DFT results

Within ωB97X-D3(BJ), the gas-phase ligand exchange ZrF4 + Al(CH3)2Cl → ZrClF3 + Al(CH3)2F is found to have a length of the first reactant's zirconium–fluorine bond undergoing reaction of 1.90 Å, a BO_Mayer(Zr–F) of the reacting bond in reactant 1 of 0.92, a q(Zr) (Hirshfeld, reactant 1) of 1.06 e, an Al–Cl bond length (reacting bond, second reactant) of 2.11 Å, a BO_Mayer(Al–Cl) of the reacting bond in reactant 2 of 1.14 and a Hirshfeld (stockholder) charge of aluminum in the second reactant of 0.58 e.
the transition structure for formation of ZrClF₃ and SiH₂ClF via gas-phase ligand exchange of ZrF₄ with SiH₂Cl₂ (singlet path) was studied in ωB97X-D3(BJ), where its r_Zr–F (breaking bond) equals 2.17 Å, its MBO(Zr–F) for the breaking bond equals 0.33, its r_Si–Cl (breaking bond) equals 2.41 Å, its MBO(Si–Cl) for the breaking bond equals 0.57, its incipient Zr–Cl bond distance equals 2.51 Å and its forming-bond Zr-Cl Mayer BO equals 0.60.
Within ωB97X-D3(BJ), the gas-phase conversion of ZrF₄ to ZrClF₃ via protonolysis by HCl with release of HF is found to have a length of the first reactant's zirconium–fluorine bond undergoing reaction of 1.90 Å, a BO_Mayer(Zr–F) of the reacting bond in reactant 1 of 0.92, a q(Zr) (Hirshfeld, reactant 1) of 1.06 e, a H–Cl bond length (reacting bond, second reactant) of 1.28 Å and a BO_Mayer(H–Cl) of the reacting bond in reactant 2 of 0.99.